triclinic CsGdCl4 in P-1
functional: r²SCAN+rVV10
calculated band gap: 3.95 eV

Ac3Ga5SnO14 in P321
functional: DFT-HSE06
calculated band gap: 4.85 eV